First-principles data

* bcc Mo Σ5 (001) twist grain boundary containing Ar, most stable site, one solute atom per 0.99 nm²: DFT (r2SCAN) d<sub>min</sub>(Ar-Mo) at the Ar solute 2.44 Å, Bader charge of solute Ar -0.27 e, Voronoi cell volume of the Ar solute 18.2 Å^3